Computed values

Formula	Case	Method	Remark	Result
Si substituting for Ru at the metastable form of the coincidence interface of RuAl(110) with O-terminated α-quartz SiO2(0001)	substitutional on Ru (0.7 Å from the interface plane, one solute per 1.26 nm²), 10:6 commensurate cells, misorientation 0°, SiO2 strains 1.1% and -1%	r²SCAN	not checked against measurements; an idealized interface, with no sites tried inside the SiO2; the partner has distorted; the clean interface may be only metastable; may not be fully relaxed; the host has moments that may be an artifact; the interface was relaxed in a higher electronic state	segregation energy from a substitutional site in bulk RuAl (negative if bound) -2.23 eV
H–Si(110) (one Si–H bond per surface Si)	band of the bend of SiH bonded to three Si (8 modes per cell) at the reacting site after the step Si-H* + MoO2Cl2 → Si-MoO2Cl* + HCl, slab model with a cell area of 1.3 nm²	r²SCAN+rVV10	not checked against measurements; this method's intensities are noisy on Si and Ge, and weak ones by twofold or more; the product may have lower forms	infrared intensity (per cell, field normal to the surface) 4.6 km/mol